TiTl3Cl7 (Cm, monoclinic) by r2SCAN+rVV10 -> electron occupation of the 6s subshell per thallium atom 1.9, mean energy of the filled thallium 6s states measured from the valence band edge -3.10 eV, electron occupation of the 6p subshell per thallium atom 0.8, electron occupation of the 3d subshell per titanium atom 2.4, electron occupation of the 3p subshell per chlorine atom 5.4, mean energy of the filled chlorine 3p states measured from the valence band edge -2.18 eV
AlAg (Pmmn, orthorhombic) by DFT (r2SCAN) -> electron occupation of the 4d subshell per silver atom 9.7, occupied Ag 4d band center relative to the Fermi level -5.98 eV, electron occupation of the 3p subshell per aluminum atom 2.4, occupied Al 3p band center relative to the Fermi level -4.21 eV
Fe2La2Si2N (C2/m, monoclinic) by DFT (r2SCAN) -> electron occupation of the 3p subshell per silicon atom 3.0, occupied Si 3p band center relative to the Fermi level -2.66 eV, electron occupation of the 2p subshell per nitrogen atom 4.0, occupied N 2p band center relative to the Fermi level -4.60 eV
La2LiGe4Si2 (Cmmm, orthorhombic) by DFT (r2SCAN) -> electron occupation of the 5d subshell per lanthanum atom 2.2, occupied La 5d band center relative to the Fermi level -2.52 eV, electron occupation of the 4f subshell per lanthanum atom 0.2, occupied La 4f band center relative to the Fermi level -1.55 eV, electron occupation of the 4s subshell per germanium atom 1.5, occupied Ge 4s band center relative to the Fermi level -8.19 eV